DFT results

compound  symmetry  system  theory  remark  result
Fe2Co5Ni  I4/mmm, No. 139  under uniaxial strain of -3% in the [001] direction, other dimensions fixed  LDA  -  net moment 1.44 μB/atom
RhPt2Cu4Ni  I4/mmm, No. 139  under biaxial strain of -1.5% in the (001) plane, other dimensions fixed  HSE06  -  density of states within about 0.2 eV of the Fermi level 0.591 states/eV per atom; energy relative to the unstrained cell 7.772 meV/atom; mean in-plane stress, positive in tension -6.715 GPa
LiScTaCoCu2Al3  Pm, No. 6  biaxially strained by +0.8% in the (001) plane  PBEsol  -  density of states within about 0.2 eV of the Fermi level 0.711 states/eV per atom; energy relative to the unstrained cell 0.855 meV/atom; mean in-plane stress, positive in tension 1.069 GPa
InCrGaF6  C2, No. 5  -  PBEsol+SOC  -  net moment 0.44 μB/atom
NbW5Mo2  P42/mmc, No. 131  -  r2SCAN+rVV10  doubtful: it includes the strain energy of another functional's geometry  energy of formation -0.02 eV/atom
InAl3As3P  Amm2, No. 38  -  HSE06  -  calculated smallest direct gap 1.837 eV; median energy of the optical transitions 5.215 eV
LaSmRh4Si4  Cmmm, No. 65  biaxially strained by +0.5% in the (010) plane  HSE06  -  density of states within about 0.2 eV of the Fermi level 0.358 states/eV per atom; spin polarisation near the Fermi level 9.19 %
Ga3AsSeS2  Cm, No. 8  -  r2SCAN+rVV10  -  mean distance from the Ga site to its 2 nearest neighbours 2.690 Å